DFT results

crystal & system & theory & remark & ⁷¹Ga quadrupole coupling constant (C_Q) [MHz] & electric field gradient asymmetry parameter \\
\hline
amorphous InGaZnO4 generated with a cooling rate of 270 K/ps & Ga atom (bonded to 4 O; to 5 O without the defect; 2.39 Å from the defect) at an O vacancy holding two H (charge +2; as one H on metal and a hydroxyl; the missing O was bonded to 2 In and 2 Ga; nearest metals Ga at 1.8 Å, In at 2.0 Å, Ga at 2.4 Å, In at 2.6 Å and In at 3.7 Å) & r2SCAN meta-GGA & such values missed their lab check; a learned potential made the glass & -12.4 & 0.78 \\